Calculated properties

HgZnCl$_{4}$, two-dimensional crystal by DFT (LDA) -> in-plane ⟨Y$_{2D}$⟩ 25.12 N/m